Co1 Ge1 Zr2 [#11], (001) slab, 13.7 Å slab by SOGGA -> WF 2.90 eV
La2RhPdGe4 [Amm2], (110) surface, 7.7 Å film by optB88-vdW -> density of electronic states g(E) within roughly 0.2 eV on either side of the Fermi level 0.575 states/eV per atom
C8 Nb1 Si4 Zr3 [#6], neutral Si vacancy defect ($\mathrm{Vac_{Si}}$) (site 4 of 4), 32-atom host supercell, chemical potentials taken from the elemental phases by PBEsol -> formation enthalpy 3.61 eV
As1 H1 Li2 Sr1 [#63], neutral Sr vacancy defect ($\mathrm{Vac_{Sr}}$), 40-atom host supercell, chemical potentials taken from the elemental phases by r2SCAN+rVV10 (remark: doubtful: it includes the strain energy of another functional's geometry) -> formation enthalpy 3.95 eV